Computed values

## Ag<sub>4</sub>Ba<sub>3</sub>S<sub>5</sub> [R-3m]
PET-MAD corrected by r²SCAN+rVV10, by classical dynamics results
remark: an upper limit
logarithm of the silver tracer diffusion coefficient D* (or its upper limit) in the pristine crystal at 600 K: -6.37 log₁₀ of cm²/s
log₁₀ Ag-ion conductivity (or upper bound) of the defect-free crystal at 600 K from MD with a DFT-corrected potential: -1.43 S/cm

## Ag<sub>2</sub>GeK<sub>2</sub>S<sub>4</sub> [Fddd]
PET-MAD corrected by r²SCAN, by classical dynamics results
remark: an upper limit
logarithm of the silver tracer diffusion coefficient D* (or its upper limit) in the pristine crystal at 600 K: -8.29 log₁₀ of cm²/s
log₁₀ Ag-ion conductivity (or upper bound) of the defect-free crystal at 600 K from MD with a DFT-corrected potential: -3.87 S/cm